## beta-Ga2O3 (C2/m), Be on Ga's site next to Ti on Ga's site
DFT (r2SCAN) results
remark: the host may rearrange around Be_Ga–Ti_Ga(+2)
transition level above valence band (+2/+1): -0.38 eV

## Nb0.5V0.5Al3 (I4/mmm, no. 139), random-alloy phase
DFT (r2SCAN) results
mixing energy: 7.6 meV/atom
interaction parameter: 0.122 eV per shared site
density: 4.20 g/cm³
volume above Vegard's law: 0.2 %

## Ga0.208Al1.792O3 (R-3c), random alloy
DFT (r2SCAN) results
volume: 9 Å³/atom

## CuAlBr4 (P-42c, no. 112), O_Br center
r2SCAN+rVV10 with HSE06 band edges results
unpaired electrons (charge +1): 0.00
unpaired electrons (charge 0): 1
unpaired electrons (charge -1): 0.00

## Na3Ca3InP4(21-30) (P6_3mc, no. 186), terminated by Na (out of NaCa) over Ca, Na (out of NaInP), P, P, NaCa, P, InP (out of NaInP), Ca (out of NaCa) and NaCa, from the bulk band edges
DFT (r2SCAN) results
ionization energy: 2.6 eV

## hexagonal Ga2S3 (P61), Mg on Ga's site, site 6a at 0.01 0.33 0
DD-RSH-CAM results
remark: further charges may be stable
transition level above valence band (+1/-1): 1.01 eV
transition level below conduction band (+1/-1): 2.50 eV

## K2BeF4(100) (Pnma, no. 62), terminated by KF over K
DFT (r2SCAN) results
filled surface states above valence top: 0.40 eV
tensile surface stress averaged over directions: -0.3 N/m

## sinoite (Si2ON2), N_Si center
hybrid DFT (HSE06) results
transition level above valence band (-2/-3): 4.52 eV
transition level below conduction band (-2/-3): 2.07 eV

## C2H5CuINS(11-20) (P31c, no. 159), terminated by H over 2 H, from the bulk band edges
hybrid DFT (HSE06) results
ionization energy: 4.7 eV

## BaGa2Ge2O8 (P2_1/c, no. 14), V_Ba center
r2SCAN with HSE06 band edges results
unpaired electrons (charge +1): 1
unpaired electrons (charge 0): 0.00
unpaired electrons (charge -1): 1
unpaired electrons (charge -2): 0.00

## MnVSbO6 (Pbcn, no. 60)
r2SCAN+U results
nearest neighbours (V–O): 1.68 Å
nearest neighbours (Sb–O): 1.97 Å
nearest neighbours (Mn–O): 2.11 Å

## CaGe(PO4)2 (C2/c, no. 15)
DFT (r2SCAN) results
energy of formation: -2.5 eV/atom

## Sr3Al2NbO9(0001) (P-3m1, no. 164), terminated by a half layer of Al over SrO3
DFT (r2SCAN) results
mean surface energy: 1.79 J/m²
mean tensile surface stress averaged over directions: -2.5 N/m

## Hf2Ru3Sb2(01-15) (R3m, no. 160), terminated by Sb over Ru, from the bulk band edges
hybrid DFT (HSE06) results
electron affinity: 3.1 eV

## PbIBr (Pnma, no. 62), Tl_Pb center
r2SCAN+rVV10 with HSE06 band edges results
transition level above valence band (+1/0): 0.45 eV
transition level below conduction band (+1/0): 2.81 eV
transition level above valence band (0/-1): 0.54 eV
transition level below conduction band (0/-1): 2.72 eV

## TiSnO4 (Cmmm), (110) surface, ending in O over Ti, from the bulk band edges
hybrid DFT (HSE06) results
electron affinity: 5.3 eV